With DFT (PBEsol), we obtain for B2 C1 Pu1 (space group R-3m) a density of states within about 0.4 eV of the Fermi level of 1.298 states/eV per atom, a spin polarisation near the Fermi level of 80.66 % and a largest spin moment on one atom of 4.266 μB.

Calculations on Al4 Cu1 Mo1 (space group P4/mmm) with PET-OMAD-S (machine-learned potential) yield a lowest optical phonon at the zone centre (negative if imaginary) of 154.2 cm⁻¹.

With r2SCAN meta-GGA, we obtain for the (001) facet of Au3 V1 (space group P4/nmm) (13.3 Å slab) a work function of 5.0 eV.

With r2SCAN meta-GGA, we obtain for Sr2Fe2OSe2F2 (space group I4/mmm) a volume of 17 Å³/atom.

With DFT-LDA, we obtain for the (11-20) facet of Cd1 Hg1 Te3 Zn1 (space group P3m1) (4.5 Å slab) an ionization energy of 5.5 eV.

Calculations on neutral H in an interstitial position in As1 Lu1 Pd1 (space group P31m) (supercell size: 27 atoms, reference: pure elements) with HSE06 hybrid DFT (remark: doubtful: it includes the strain energy of another functional's geometry) yield a defect formation energy of 1.2 eV.

With HSE06 hybrid DFT, we obtain for the (110) facet of C4 Nb1 Ta2 Ti1 (space group P4mm) (4.4 Å slab) (remark: doubtful: it includes the strain energy of another functional's geometry) a surface energy of 1.9 J/m2.

Calculations on FeIr6Pt (space group P4/mmm) with HSE06 hybrid DFT yield a density of states within about 0.4 eV of the Fermi level of 0.707 states/eV per atom, a spin polarisation near the Fermi level of 4.35 % and a largest spin moment on one atom of 3.668 μB.

With r2SCAN meta-GGA, we obtain for Ge3 O2 Sc4 Y2 (space group I4/mmm) a density of states within about 0.4 eV of the Fermi level of 0.488 states/eV per atom.

With DFT (PBEsol), we obtain for Ir4 Re1 (space group I4/m) a volume of 14 Å³/atom.

With r2SCAN+D3(BJ)-ATM, we obtain for As substituting for O (next to 4 Al) in calcium titanate-type magnesium aluminium oxide (1 out of 40) a substitution energy of 11.3 eV.

Calculations on Sb2 Se4 Sn1 Te1 (space group P1) with SevenNet-l3i5+D3(BJ) (machine-learned potential) yield a bulk modulus of 11 GPa.

Calculations on Bi substituting for Hg in Ag2 Hg1 Se2 Sn1 Te2 (space group Fmm2) (1 out of 4) with mBEEF (remark: doubtful: it includes the strain energy of another functional's geometry) yield a substitution energy of 0.6 eV.

With HSE06 hybrid DFT, we obtain for ScInN2 (space group P-4m2) a calculated widest gap near the Fermi level of 2.323 eV and a calculated gap between filled and empty levels of 2.323 eV.

Calculations on Al5AsTe2Se2 (space group Immm) with optB88-vdW yield a density of states within about 0.4 eV of the Fermi level of 0.344 states/eV per atom.

Calculations on C1 Hf1 N4 Zr4 (space group Imm2) with r2SCAN meta-GGA yield a lattice constant a of 3.253 Å, a lattice constant b of 4.596 Å, a lattice constant c of 16.28 Å, a density of 8.340 g/cm³, a mean distance to the nearest neighbour of 2.279 Å and a shortest distance between two atoms of 2.254 Å.